Q: What does Boltzmann transport with scattering in proportion to the density of states (r2SCAN's bands fitted to HSE06's, with spin-orbit coupling) give for chalcopyrite CuAlTe2 (temperature: 600, bands: hse06, doping: 19)?
A: The thermopower at n = 10¹⁹ cm⁻³ and T = 600 K with a scattering rate proportional to the density of states is -356 μV K⁻¹ and the thermoelectric power for 10¹⁹ holes/cm³ at 600 K in the DOS scattering model is 279 μV K⁻¹.

Q: What does r2SCAN give for scandium platinum silicide (ScPt2Si) (Cmcm, No. 63)?
A: The volume is 16 Å³ per atom.